Task: estimate the r2SCAN on HSE06 geometries result for Mg on Si's site in beta-Si3N4 in P63/m (charge 0, spin 1, about Cs symmetry, nucleus: N with 3 Si at 1.72 to 1.74 Å, 5.58 Å from the atom with the most spin, mean of 2 alike).
Answer: quadrupole coupling eQVzz/h of ¹⁴N -2.06 MHz and net spin on the atom (in its Voronoi cell) 0.030 electrons

Task: estimate the rev-vdW-DF2 result for the reaction Al(CH3CH(CH2)CH3)I* → AlI* + CH3CH(CH2)CH3* on Al-terminated Al3Ta(110).
Answer: Al-C distance in the transition state (breaking bond) 2.80 Å, magnitude of the transition state's imaginary frequency (rigid slab) 55 cm-1, net Bader charge on the adsorbate in the transition state -0.68 e and zero-point correction to the forward barrier -0.02 eV